A (112̄0) surface slab of MgSn₂As₂ (about 8 Å thick (on the ordered crystal's own axes), with Zn for the outermost Sn) was studied in DFT-PBEsol, where its work function equals 4.71 eV.
Within MVS, v_Co⁰ in tetragonal NbCo₂Al₃ (space group P4/mmm) (24-atom cell) is found to have a density of states within about 0.4 eV of the Fermi level of 0.519 states/eV per atom.
A two-dimensional structure of rhombohedral LuHCl (space group R3̄m) (3 layers) was studied in vdW-DF-cx, where its density of states within about 0.2 eV of the Fermi level equals 0.141 states/eV per atom.
a tetragonal Y₄Ga₂O(100) slab (space group I4/mmm) (9.0 Å film) was studied in DFT-PBEsol (remark: doubtful: the cells may differ in a second way, such as a distortion that only some of them made, so their differences needn't come from the stated change), where its surface energy equals 1.15 J/m².
a hexagonal ScCo₂(101̄0) slab (space group P6₃/mmc) (12.4 Å film) was studied in DFT-r2SCAN, where its work function equals 3.40 eV.
Within TM, Heᵢ⁰ in tetragonal Ti₃NbPt₁₂ (space group P4/mmm) (32-atom cell) is found to have a density of states within about 0.4 eV of the Fermi level of 0.857 states/eV per atom.
Within DFT-r2SCAN, Y6TaNbO14 (space group C2) is found to have a mean distance from Ta to its 6 nearest neighbours of 1.982 Å and a mean distance from Nb to its 6 nearest neighbours of 1.981 Å.
Within DFT-PBEsol, Cd_In in tetragonal Yb₂InGe₂ (space group P4/mbm) (1 in 6) (remark: doubtful: two programs disagree under PBEsol) is found to have a density of states within about 0.4 eV of the Fermi level of 4.539 states/eV per atom.
Within DFT-PBEsol, Co substituting for Ag in AgGaTe2 (space group I-42d) (1 in 10) (remark: doubtful: the moment doesn't fit the electron count, so bands are partly filled on this k-mesh) is found to have a calculated gap between filled and empty levels of 0.000 eV.
Within DFT-HSE06, a monoclinic Ca₂Pd₃Sb₂(100) slab (space group C2/m) (14.9 Å film) is found to have a work function of 3.60 eV.
Within DFT-r2SCAN, monoclinic K₂CaBr₄ (space group C2/m) is found to have a volume of 33.8 Å³ per atom.
Zr_Y in orthorhombic YSnSe₂O (space group Cmme) (1 in 6) was studied in HSE06+D3(BJ) (remark: doubtful: it includes the strain energy of another functional's geometry), where its substitution energy equals 0.11 eV.
Li substituting for Ni in CuAl2-type Ta2Ni (space group I4/mcm) (12.5% Li) was studied in DFT-r2SCAN, where its lattice constant a equals 6.192 Å, its lattice constant c equals 4.847 Å, its mean distance from the doped site to its 10 nearest neighbours equals 2.606 Å and its change in volume per atom equals 0.233 %.
Within DFT-r2SCAN, Ca_Yb (9-fold site) in orthorhombic Yb₅Ag₃ (space group Fmmm) (1 in 20) is found to have a density of states within about 0.4 eV of the Fermi level of 0.562 states/eV per atom.
Within DFT-HSE06, tetragonal NiRh₃Ag₂Cu₆ (space group I4mm) (remark: doubtful: it includes the strain energy of another functional's geometry) is found to have an energy of mixing from Rh2AgCu3 and Ni2AgCu3 in the P4/mmm structure of -40.80 meV/atom.
Within PBE0, triclinic Al₄GaN₃As₂ (space group P1) (remark: doubtful: it includes the strain energy of another functional's geometry) is found to have an energy of mixing from Ga5N3As2 and Al5N3As2 in the C2 structure of 16.44 meV/atom.